formula	case	functional	remark	mean θ_tilt (tail axis to surface normal) [°]
bare rutile TiO2(110)	ordered monolayer of the thiol C7H8S (R-SH → RS* + H*, R = benzyl, H* on a surface anion), 3.49 molecules per nm², 2 per cell	rev-vdW-DF2	this kind of calculation missed its lab check; sensitive to the slab's thickness; such tilts were far too large; protons moved, so the layer isn't quite the equation's product	36
clean α-Al₂O₃(0001) surface	ordered monolayer of the carboxylic acid C7H5F9O2 (R-COOH → RCOO* + H*, R = 1H,1H,2H,2H-perfluorohexyl, H* on a surface anion), 2-molecule cell, 2.04 molecules/nm²	rev-vdW-DF2	this kind of calculation missed its lab check; such tilts were far too large; includes a rearrangement of the surface; a surface atom has sunk, which raises the work function, and another form may be as low	70.5